Calculated properties

PBE+D3 predicts that fluorite calcium fluoride has an electron band mass of 0.55 mₑ.
GGA-PBEsol gives LiBiSe2 (R-3m) an electron band mass of 0.17 mₑ.
TPSS gives cubic aluminium phosphide (+3% equibiaxial strain in (001), other strain components zero) (remark: doubtful: the result may have an error that comes from the set-up or the analysis) an electron band mass of 0.35 mₑ.
r²SCAN gives cubic boron arsenide (F-43m) (under biaxial strain of -1.2% in the (001) plane) an electron band mass of 0.28 mₑ.
revPBE predicts that B2NP (P3m1) has an electron band mass of 0.43 mₑ.
r²SCAN predicts that ScB3N4 (P-43m) has an electron band mass of 0.49 mₑ.
PW91 gives rocksalt barium sulphide (Fm-3m) (under biaxial strain of +0.5% in the (001) plane) (remark: doubtful) an electron band mass of 0.45 mₑ.
SCAN predicts that ScGaAlN3 (I4mm) (applied [110]–[001] shear of +1.5%) (remark: doubtful) has an electron band mass of 0.31 mₑ.